DFT results

| Crystal | System | Theory | Remark | NQCC C_Q for ¹⁷O [MHz] |
|---|---|---|---|---|
| amorphous InGaZnO4 of low density (4.75 g/cm³) | O atom (bonded to 3 Ga; 3.30 Å from the defect) at interstitial H (charge +1; as a hydroxyl; nearest metals Ga at 2.3 Å, Ga at 2.6 Å, In at 2.7 Å, Ga at 2.9 Å and Ga at 3.1 Å) | HSE06 on r2SCAN geometries | such values missed their lab check; a learned potential made the glass; includes a lasting rearrangement of the glass | 5.96 |